Computed values

Formula; Symmetry; Case; Theory; Remark; ΔE_sub [eV]
chalcopyrite silver aluminum sulfide; #122; Ti atom occupying an Al lattice site (Ti_Al), 1 in 8; PBEsol; -; 0.33
SrLaGa2; P-1; Ge substituting for Ga (8-fold site), 1 in 16; r2SCAN; -; -0.67
C11b Ti₂Pd; -; Cd atom occupying a Ti lattice site (Cd_Ti), 1 in 18; r2SCAN+D3(BJ)+SOC; doubtful: it includes the strain energy of another functional's geometry; 0.92
AgC₄N₃ (silver tricyanomethanide); #46; Au atom occupying an Ag lattice site (Au_Ag), 1 in 6; rVV10; -; 0.58
NbVMo₃ intermetallic; #15; W atom occupying a Mo lattice site (W_Mo) (next to 7 Mo, 6 Nb and 1 V), 1 in 18; PET-OMat-S (machine-learned potential); -; 0.00
cubic CaSiO3 perovskite; Pm-3m; Sn substituting for Si, 1 in 8; r2SCAN; doubtful; 4.63
As1 Bi1 Se1; #62; Sn atom occupying an As lattice site (Sn_As), 1 in 8; MS1; doubtful: it includes the strain energy of another functional's geometry; 0.37
zincblende gallium nitride; -; Ru atom occupying a Ga lattice site (Ru_Ga), 1 in 16; HSE06; doubtful: it includes the strain energy of another functional's geometry; 4.63